Computed values

crystal, space group, system, functional, remark, vacuum work function [eV]
Co4FeIr, Pmmm, "(110) surface, 8.2 Å film", OFR2, not the ground state, 5.1
Sr4Au2N, I4/mmm, "(100) surface, 12.6 Å film", HISS, -, 2.5
Hf4TiC2N3, Immm, "(010) surface, 9.0 Å film", DFT (LDA), -, 3.1
Hf2Se4Te2Ti, C2/m, "2D form, 2 layers", rev-vdW-DF2, doubtful, 5.2
Zr5Zn4Ga, P4/mmm, "(110) surface, 8.7 Å film", DFT-r2SCAN, -, 3.9
Ti2ZnZr3, -, "(110) slab, about 9 Å thick", DFT-HSE06, -, 3.9
AlOZr6, R-3, "(11-20) surface, 4.2 Å film", DFT-HSE06, -, 3.5
IrRhTi4, P4/mmm, "(101) surface, 5.8 Å film", DFT (LDA), -, 3.5
Y2Sc2AlN5, C2/m, "(100) surface, 4.7 Å film", DFT-HSE06, -, 3.3
Cu2Zn3, Fdd2, "(100) surface, 8.7 Å film", HSEsol, -, 4.6
Pd2Zn3Al2, C2/m, "(001) surface, 12.6 Å film", vdW-DF-cx, -, 4.2
Ca2MgNi2, Immm, "(100) surface, 6.2 Å film", DFT-PBEsol, -, 3.4
CuGaZr, Pnma, "(010) surface, 8.3 Å film", DFT-r2SCAN, -, 4.3
Co2SnZr2, P4/mbm, "(100) surface, 3.5 Å film", HSEsol, -, 3.5
Nb8Au, I4/mmm, "(100) surface, 4.8 Å film", optB88-vdW, -, 3.9
Ge3HfPd3Sc2, Amm2, "(010) surface, 17.4 Å film", HSEsol, -, 3.6
CaNi4Si6, I-42m, "(001) surface, 8.4 Å film", DFT-HSE06, -, 4.6
AgNiPt2, R-3m, "(11-20) surface, 8.2 Å film", DFT-PBEsol, -, 4.9
FeCoHfSi2, I-4m2, "(100) surface, 7.5 Å film", DFT-r2SCAN, -, 4.6
SrPdAl3, I4mm, "(100) surface, 13.0 Å film", mBEEF, -, 3.9
Hf2S4SeTa2Te3, -, 2D form, DFT-r2SCAN, doubtful, 4.8
Mo3NbW, I4mm, "(110) surface, 4.5 Å film", r2SCAN+SOC, -, 4.4
N2NbY, Pnma, "(010) surface, 8.1 Å film", DFT (LDA), -, 3.6
NiPt2W, -, "(100) slab, about 10 Å thick ({110} on the underlying tetragonal axes)", WC, -, 5.1